Calculated properties

| compound | system | method | remark | ¹⁷O quadrupole coupling C_Q (eQV_zz/h) [MHz] |
|---|---|---|---|---|
| amorphous InGaZnO4 of low density (4.75 g/cm³) | O atom (bonded to 1 In, 1 Ga and 1 Zn; 2.45 Å from the defect) at interstitial H (charge -1; as H on metal; nearest metals Ga at 1.6 Å, In at 2.3 Å, Zn at 2.7 Å, Ga at 3.0 Å and Ga at 3.0 Å) | HSE06 on r2SCAN geometries | such values missed their lab check; a learned potential made the glass; usually not the lowest form at this charge; includes a lasting rearrangement of the glass | 6.38 |